{"formula": "4H-SiC(0001), with one H on each top Si atom, after adsorbing 1.0 HF per nm²", "case": "removal of one surface atom as SiF(g), 0.98 nm^2 surface supercell", "xc": "RPBE//r2SCAN+rVV10", "remark": "not checked against measurements; a rebuilt layer, which a real surface needn't reach; an upper bound; on the hexagonally stacked one of this polytype's two terraces", "removal energy at the easiest site found, with any ligands taken from the surface [eV]": 8.49}
{"formula": "amorphous In-Ga-O with In:Ga = 1:5", "case": "O atom (bonded to 3 Ga; 3.16 Å from the defect) at an O vacancy (charge 0; the missing O was bonded to 1 In and 3 Ga; nearest metals Ga at 1.3 Å, In at 2.2 Å, Ga at 2.4 Å, Ga at 3.0 Å and In at 3.5 Å)", "xc": "HSE06 on r2SCAN geometries", "remark": "such values missed their lab check; a learned potential made the glass", "¹⁷O quadrupolar coupling constant C_Q [MHz]": 6.80}